Simulation summary

crystal	space group	system	method	remark	result	measured
VTa2NbO8	Cmmm, #65	ε_biax = -1% in the (010) plane	rSCAN	-	density of states within about 0.4 eV of the Fermi level 0.349 states/eV per atom; spin polarisation near the Fermi level 41.95 %; largest spin moment on one atom 2.179 μB	-
Mn2GaAl	Pmmm	spins alternating (010) planes	PBE	-	density of states within about 0.4 eV of the Fermi level 0.590 states/eV per atom; largest spin moment on one atom 2.381 μB; energy relative to the ferromagnetic start 17.63 meV per Mn atom	-
Mn2AuZn	P4/mmm, #123	uniaxial strain ε = -2.25% along [001]	RPBE	-	density of states within about 0.4 eV of the Fermi level 0.644 states/eV per atom; largest spin moment on one atom 3.869 μB	-
Mo3ReS7Se	P3m1, #156	ε_biax = -2% in the (0001) plane	PBE+D3(BJ)	-	density of states within about 0.4 eV of the Fermi level 0.254 states/eV per atom; largest spin moment on one atom 0.000 μB; energy relative to the unstrained cell 9.197 meV/atom; mean in-plane stress, positive in tension -4.198 GPa	-
AlSb	Pmmn, #59	-	PBE	-	density of states within about 0.4 eV of the Fermi level 0.479 states/eV per atom	-
Zr2Nb4C3N3	P3m1	-	r²SCAN	-	density of states within about 0.4 eV of the Fermi level 0.274 states/eV per atom	-
TaMo3S8	P-6m2, #187	ε_biax = +3% in the (0001) plane	PBE+D3(BJ)	-	density of states within about 0.4 eV of the Fermi level 0.182 states/eV per atom; energy relative to the unstrained cell 25.49 meV/atom; mean in-plane stress, positive in tension 7.522 GPa	-
V2Pt2SSe7	P3m1	-	PBE+D3(BJ)	-	density of states within about 0.4 eV of the Fermi level 0.507 states/eV per atom; spin polarisation near the Fermi level 68.90 %; largest spin moment on one atom 1.388 μB	-
CaCdNi5Zn5	P3m1, #156	-	r²SCAN	-	density of states within about 0.4 eV of the Fermi level 0.604 states/eV per atom	-
NbW2MoS8	P3m1, #156	-	rev-vdW-DF2	doubtful	density of states within about 0.4 eV of the Fermi level 0.185 states/eV per atom	-
Nb4CN3	Cm, #8	-	LDA	-	density of states within about 0.4 eV of the Fermi level 0.340 states/eV per atom; energy relative to the Cmm2 order -1.009 meV/atom	-
CoFe2O4	Fd-3m, #227	-	PBEsol	-	density of states within about 0.4 eV of the Fermi level 0.809 states/eV per atom; spin polarisation near the Fermi level -91.66 %; largest spin moment on one atom 2.193 μB	-
ordered Ta0.125Nb0.875N	Pmm2, #25	uniaxial ε_[010] = +4.5%, ε⊥ = 0	PBEsol	-	density of states within about 0.4 eV of the Fermi level 0.194 states/eV per atom; energy relative to the unstrained cell 39.62 meV/atom; uniaxial stress, positive in tension 26.67 GPa	-
Ba3ZrPb2O9	P4/mmm	-	WC	doubtful	density of states within about 0.4 eV of the Fermi level 0.059 states/eV per atom	-
Fe	I4/mmm, #139	-	r²SCAN	-	density of states within about 0.4 eV of the Fermi level 1.108 states/eV per atom; largest spin moment on one atom 2.509 μB	Fe (γ (fcc), Fm-3m): ordered moment = 0.7 μB (for Fe, approximate, metastable γ-Fe at low temperature)
HfVO4	P21, #4	opposite spins on successive (010) layers	PBEsol	-	density of states within about 0.4 eV of the Fermi level 0.384 states/eV per atom; spin polarisation near the Fermi level 10.32 %; largest spin moment on one atom 1.048 μB; energy relative to the ferromagnetic start 73.43 meV per V atom	-
Ta2TiCo9	P-3m1, #164	-	vdW-DF-cx	-	density of states within about 0.4 eV of the Fermi level 1.224 states/eV per atom	-
GaB5N4As2	P3m1, #156	under 4 GPa pressure	LDA	doubtful	density of states within about 0.4 eV of the Fermi level 0.107 states/eV per atom	-
MnSe2	Pa-3	-	PBEsol	-	density of states within about 0.4 eV of the Fermi level 0.746 states/eV per atom; spin polarisation near the Fermi level -86.77 %; largest spin moment on one atom 1.161 μB	MnSe2 (cubic, Pa-3): ordered moment = 5 μB (for Mn, 4.2 K)
BaMgPt6O8	Pm-3, #200	-	PBE	doubtful	density of states within about 0.4 eV of the Fermi level 0.247 states/eV per atom	-
MnFeNi6	P4/mmm, #123	-	r²SCAN	-	density of states within about 0.4 eV of the Fermi level 0.546 states/eV per atom; spin polarisation near the Fermi level -47.95 %; largest spin moment on one atom 3.652 μB	-
NbW2MoSe8	Imm2, #44	under 1.5 GPa pressure	GFN1-xTB (tight binding)	-	density of states within about 0.4 eV of the Fermi level 0.314 states/eV per atom	-
ordered NiGe0.25Si0.75	P21, #4	-4.5% equibiaxial strain in (001), other strain components zero	PBEsol	-	density of states within about 0.4 eV of the Fermi level 0.242 states/eV per atom; mean in-plane stress, positive in tension -19.77 GPa	-
CoNiSi4	R-3m, #166	ε_biax = +1% in the (10-10) plane	PBEsol	-	density of states within about 0.4 eV of the Fermi level 0.210 states/eV per atom; energy relative to the unstrained cell 2.453 meV/atom; mean in-plane stress, positive in tension 3.120 GPa	-